DFT results

Formula & Case & Functional & Remark & Result \\
\hline
InGaZnO4 in a low-density amorphous state at 5.24 g/cm³ & In atom (with a share of the trapped electrons; neighbours O at 2.15, 2.26 and 2.30 Å; nearest metal In at 2.97 Å; 2.27 Å from the defect) at an O vacancy holding one H (charge -1; as H on metal; the missing O was bonded to 2 In and 2 Zn; nearest metals Zn at 2.1 Å, In at 2.2 Å, In at 2.3 Å, Zn at 2.3 Å and Ga at 3.4 Å) & r2SCAN meta-GGA & such values missed their lab check, which had only other elements; a learned potential made the glass; it may ionize in a larger cell; metals trap two of the electrons, and in HSE06 such forms are almost never as stable as charge +1; the sign means little, as η is near 1 & C_Q (e²qQ/h) of ¹¹⁵In 361 MHz; asymmetry parameter η of the electric field gradient tensor 0.89 \\
amorphous In-Zn oxide (In:Zn = 5:1) & In atom (bonded to 6 O; 3.63 Å from the defect) at an O vacancy (charge +2; the missing O was bonded to 3 In and 1 Zn; nearest metals Zn at 2.5 Å, In at 2.6 Å, In at 2.7 Å, In at 2.7 Å and In at 3.0 Å) & r2SCAN meta-GGA & such values missed their lab check, which had only other elements; a learned potential made the glass; the sign means little, as η is near 1 & C_Q (e²qQ/h) of ¹¹⁵In -220 MHz; asymmetry parameter η of the electric field gradient tensor 0.99 \\
amorphous In-Ga-Zn oxide (In:Ga:Zn = 1:1:2) & In atom (bonded to 5 O; 2.71 Å from the defect) at interstitial H (charge +1; as a hydroxyl; nearest metals In at 2.5 Å, Zn at 2.5 Å, In at 2.7 Å, In at 2.7 Å and Zn at 2.7 Å) & r2SCAN meta-GGA & such values missed their lab check, which had only other elements; a learned potential made the glass & C_Q (e²qQ/h) of ¹¹⁵In 191 MHz; asymmetry parameter η of the electric field gradient tensor 0.81 \\
In2O3 in the amorphous phase & In atom (bonded to 6 O at 2.06 to 2.31 Å), defect-free, melt-quenched sample 3 & r²SCAN with semicore states & such values missed their lab check, which had only other elements; a learned potential made the glass & C_Q (e²qQ/h) of ¹¹⁵In 305 MHz \\